DFT results

amorphous InGaZnO_x (In/Ga/Zn molar ratio 1/1/4), H on metal at an O vacancy holding one H (charge -1; with two electrons trapped on metals) by r²SCAN (remark: such values missed their lab check, which had only other elements; a learned potential made the glass; most sites may ionize in a larger cell; some sites include a lasting rearrangement of the glass; most sites are probably less stable than at charge +1) → mean abs(C_Q) for ²H over 12 sites 0.062 MHz, minimum magnitude of the ²H quadrupolar coupling constant C_Q over 12 sites 0.048 MHz, ²H C_Q magnitude (max. of 12 sites) 0.083 MHz, site-to-site variation in the absolute ²H quadrupole coupling constant C_Q (1σ, 12 sites) 0.012 MHz, size of the quadrupole coupling C_Q of ²H (mean over the 3 sites where it's bonded to 1 Ga and 1 Zn) 0.064 MHz, size of the quadrupole coupling C_Q of ²H (mean over the 5 sites where it's bonded to 2 Zn) 0.062 MHz
4H-SiC in P63mc, Cr on Si's site, 4H polytype, charge +1, spin 1/2, on the hexagonal site of Si, about C1 symmetry, nucleus: Si with 4 C at 1.87 to 1.91 Å, 3.1 Å from the atom with the most spin, the lower in isotropic coupling's size of 2 such by r2SCAN on HSE06 geometries → ∫(ρ↑ − ρ↓) dV over the atom's Voronoi cell 0.005 electrons
originally bare rutile-type TiO2(110) slab with 1.7 O nm⁻² removed and 2 Cl added in place of each, reaction O(surface) + 2 HCl(g) → 2 Cl(surface) + H2O(g), 1.15 nm² cell by rev-vdW-DF2//r2SCAN+rVV10 (remark: not checked against measurements; a rebuilt layer, which a real surface needn't reach; sensitive to the slab's thickness) → average reaction energy from zero to this coverage -1.11 eV, coverage-averaged reaction energy, 0.9 nm⁻² → this coverage -1.04 eV
gas-phase dissociative ionization e⁻ + CoCp(OH2) → CoCp⁺ + H2O + 2 e⁻ by B2GP-PLYP-D3(BJ)//ωB97X-D3(BJ) (remark: not checked against measurements) → thermodynamic threshold energy at 0 K 7.91 eV
bixbyite indium sesquioxide, Mo_In, on the In site with 6 O neighbours at a mean 2.19 Å, net spin 0 μB at charge +3 and 1 μB at charge +2 by HISS (remark: such values missed their lab check) → ΔE_rel at q = +3, initial geometry q = +2 1.00 eV, Huang–Rhys factor in charge state +3, starting from the geometry of charge state +2 21, effective mode energy in charge state +3, one-dimensional +3/+2 configuration coordinate 43 meV, ΔE_rel at q = +2, initial geometry q = +3 1.04 eV, Huang–Rhys factor in charge state +2, starting from the geometry of charge state +3 23, effective mode energy in charge state +2, one-dimensional +3/+2 configuration coordinate 42 meV
an isolated pair of neutral Cu and Tc atoms, lowest electronic state found, spin-unrestricted by scalar-relativistic r2SCAN → mean-square total spin ⟨S²⟩ at a distance of 1.3 Å 2.01, mean-square total spin ⟨S²⟩ at a distance of 1.4 Å 2.04, mean-square total spin ⟨S²⟩ at a distance of 1.5 Å 6.02, mean-square total spin ⟨S²⟩ at a distance of 1.6 Å 6.10, mean-square total spin ⟨S²⟩ at a distance of 1.8 Å 6.11, mean-square total spin ⟨S²⟩ at a distance of 2 Å 6.11
methylated a-SiO2 (SiOCH model) with 2.8 Si-CH3 and 1.4 OH per nm², reaction O-H* + Ru(cymene)(chd) → O-Ru(cymene)(chd·H)* (Ru(cymene)(chd) = (1,3-cyclohexadiene)(p-cymene)ruthenium) at a full inhibitor layer of (dimethylamino)trimethylsilane (bound by SiMe3(NMe2) + H* → SiC3H9* + C2H7N; 0.7 per nm²), 1.45 nm² cell, gas at 10 Pa by transition-state theory on ωB97M-V//r2SCAN+rVV10 (remark: not checked against measurements; from a constrained structure, not a true saddle; one patch of a glass that a learned potential made; the slab may have a lower form; with estimated vibrations) → activation energy for reaction out of the adsorbed state from the Arrhenius equation at 250 °C 1.77 eV, log10 of the rate constant from the adsorbed state in s⁻¹ at 250 °C -5.2, log10 of the reverse rate constant in s⁻¹ at 250 °C -0.2, log10 of the forward rate per site in s⁻¹ at 250 °C, ignoring the reverse reaction -12.0
pair of neutral Ni and Br atoms in vacuum, lowest electronic state found, spin-unrestricted by scalar-relativistic r2SCAN → mean-square total spin ⟨S²⟩ at a distance of 2 Å 0.80
gaseous SiFCl3, name: trichlorofluorosilane by CCSD(T)//ωB97X-D3(BJ) (remark: not checked against measurements) → VDE (anion) 2.73 eV
the aqueous cleavage of the Hf-N bond of Hf(OH)3-NHHf(OH)3 (a cluster model of the oxidised surface of a nitride of Hf) by OH⁻, 3 further explicit waters, etchant at 1 mol/L, hydrolysis by ωB97M-V/SMD//B3LYP-D4 (remark: this method missed its lab check; includes the metal's uptake of water; the metal may hold too few waters; forms with a further bridge, which can be much lower, were left out) → relative electronic energy of the pre-reactive complex (separated reactants set to zero) -281.6 kJ/mol, transition-state electronic energy for Hf–N bond cleavage relative to separated reactants -223.6 kJ/mol, relative electronic energy of the product complex (separated reactants set to zero) -300.6 kJ/mol
PSG with a 1:8 P:Si atomic ratio (modeled as Si32P4O74), one CO molecule by r2SCAN on r2SCAN+rVV10 geometries (remark: not checked against measurements; the glass is a bond-switching model; in some cells what the saddle joins is unconfirmed, or the top is approximate, as no saddle converged) → activation energy for permeation, from the gas phase to the top of the easiest path through the glass (median of 5 cells) 0.98 eV, median diffusion activation energy ED (5 cells, maximum along the most favourable pathway through the glass, measured from the most stable site) 1.09 eV
Sb-substituted wurtzite GaN (25% cation-site substitution), stress-free, one quasi-random Ga36Sb12N48 cell, uniform polarization reversal through the layered hexagonal structure by r2SCAN+rVV10 (remark: an electronic state is unsure) → average volume per cation in the transition-state structure 25.63 Å^3, c/a at the transition state 1.351, calculated band-gap energy (at the transition state) 0.6 eV
CH2CHCHCH2 adsorbed on the Rh(111) surface by detailed balance with unit sticking on RPBE//rev-vdW-DF2 (remark: the same calculation in rev-vdW-DF2 missed its lab check on binding energies) → log10 of the desorption rate constant in s⁻¹ at 200 °C 8.0, log10 of the desorption rate constant in s⁻¹ at 300 °C 9.7, log10 of the desorption rate constant in s⁻¹ at 400 °C 10.9
clean TiN(100) versus amorphous Al2O3 with a surface OH density of 7.2 per nm², initial uptake of MoO2Br2 with no inhibitor, precursor at 10 Pa by transition-state theory on r2SCAN+rVV10 (no better than guessing on published processes) (remark: this method missed its lab check on sticking probabilities; first steps on ideal surfaces, not a film's selectivity; one patch of a glass that a learned potential made; the slab has a lower form; this approach missed its lab check on selectivity; uptake on TiN(100) may be too high) → log10(rate on TiN(100) / rate on Al2O3) at 250 °C 0.0, log10(rate on TiN(100) / rate on Al2O3) at 400 °C 0.0, log10(rate on TiN(100) / rate on Al2O3) at 550 °C 0.0
originally bare (010) face of alpha-MoO3 with 7.0 oxygen atoms removed per square nanometer and 2 F put in place of each, reaction O(surface) + F2(g) → 2 F(surface) + 1/2 O2(g), 1.29 nm² cell by rev-vdW-DF2//r2SCAN+rVV10 (remark: not checked against measurements; a rebuilt layer, which a real surface needn't reach; the slab may be too thin) → average reaction energy from zero to this coverage -3.38 eV
AlB2-type Ga2Ba in P6/mmm by RPBE + Boltzmann transport with electron-phonon scattering (remark: the same calculation in r2SCAN missed its lab check on Hall coefficients for a constant mean free path; so anisotropic that a polycrystal's value can lie far from the mean; the functionals disagree on the Hall coefficient's sign) → low-field ordinary Hall constant at 295 K for a field applied along the a direction (positive if hole-like) -18.3 ×10⁻¹⁰ m³/C, low-field ordinary Hall coeff. (295 K, B ∥ c, n-type negative) 24.8 ×10⁻¹⁰ m³/C, direction-averaged initial slope dρ_H/dB of the ordinary Hall resistivity at 295 K (negative if electron-like) -3.94 ×10⁻¹⁰ m³/C, lattice-scattering-limited Hall mobility at 295 K based on averages over directions 4.0 cm²/(V s)
loss of I⁺ from gas-phase PI3⁺ leaving neutral PI2 by ωB97M-V//ωB97X-D3(BJ) (remark: not checked against measurements) → dissociation energy at 0 K 3.40 eV
insertion reaction WOF4 + SiCl2 → WO(SiCl2F)F3 in the gas phase by transition-state theory with Eckart tunneling on PBE0-D3(BJ)//ωB97X-D3(BJ) (remark: the same calculation in ωB97M-V missed its lab check on rates; overstated, as the saddle lies below the reactants; may be far slower at low pressure) → log₁₀[k∞(100 °C)/(cm³ molec⁻¹ s⁻¹)] -12.4, log₁₀[k∞(200 °C)/(cm³ molec⁻¹ s⁻¹)] -12.9, log₁₀[k∞(300 °C)/(cm³ molec⁻¹ s⁻¹)] -13.2, log₁₀[k∞(400 °C)/(cm³ molec⁻¹ s⁻¹)] -13.4
a-Si3N4 surface bearing 4.3 NH2 groups and 4.3 NH groups per nm², reaction [C5HF6O2]* + Mo(CO)6 → [C5HF6O2]Mo(CO)5* + CO at a full inhibitor layer of hexafluoroacetylacetone (enol) (bound by Hhfac + NH2* → C5HO2F6* + NH3; 1.7 per nm²), less one molecule per cell,, 1.16 nm² cell, gas at 10 Pa by transition-state theory on rev-vdW-DF2//r2SCAN+rVV10 (remark: not checked against measurements; its edge-sharing tetrahedra may be unusually reactive; one patch of a glass that a learned potential made; the slab has a lower form; with estimated vibrations) → activation energy for reaction out of the adsorbed state from the Arrhenius equation at 250 °C 1.50 eV, log10 of the rate constant from the adsorbed state in s⁻¹ at 250 °C -1.4, log10 of the reverse rate constant in s⁻¹ at 250 °C 8.2, decadic logarithm of the reaction probability per incident molecule at 250 °C -13.5
removal of one bromine atom from an isolated CrBr3 molecule to leave CrBr2 by r2SCAN-D4//ωB97X-D3(BJ) (remark: not checked against measurements) → ΔE_diss(0 K) 2.68 eV
amorphous Al2O3 capped with amorphous HfO2, O atom (bonded to 1 Al at 1.83 Å and 2 Hf at 2.06 to 2.12 Å; 1.6 Å from the defect's centre; 1.3 Å into the amorphous HfO2 from the interface) at an O vacancy (charge +2; 1.7 Å into the amorphous HfO2 from the interface) in a stack by HSE06 ΔSCF (remark: atoms' shifts narrowly missed their lab check; one small model of the interface; includes a wider rearrangement of the stack) → O 1s CLS vs. mean BE inside defect-free a-HfO2 0.94 eV
polar Pca2₁ phase of Hf0.5Zr0.5O2 with 6.25 cat.% La and compensating vacancies on 1.56% of O sites, (001) film at -3% biaxial strain, one quasi-random Hf15Zr15La2O63 cell by r2SCAN+rVV10 → mean Z* of La 4.35 e, mean Z* of Hf 5.24 e, mean Z* of Zr 5.30 e, mean Z* of O -2.65 e
the aqueous equilibrium [Pb(HO2)(H2O2)(OH)] + HO2⁻ ⇌ [Pb(HO2)3]⁻ + H2O, ligand, in any protonation state: peroxide by PBE0-D3(BJ)/SMD//B3LYP-D4 with no outer waters (remark: the same calculation in ωB97M-V/SMD missed its lab check; the method's mean absolute error on like measurements is 8.8 log units) → lg K for complex formation at 25 °C 10.9
thermal ALD of RhAl on Al/Rh-terminated RhAl(110) from [RhCl(PF3)2]2, then AlH(CH3)2, doses: 10 Pa for 2 s then 100 Pa for 10 s, with 5 s purges by a mean-field microkinetic model on RPBE//rev-vdW-DF2 (worse than guessing on published processes) (remark: this model missed its lab check; growth from the precursor alone may be false; growth, off the film's composition, with solid C favoured; the co-reactant alone keeps depositing its own metal) → net areal density of Al atoms added per cycle at 400 °C 8.5 atoms/nm², net areal density of Rh atoms added per cycle at 400 °C 13 atoms/nm²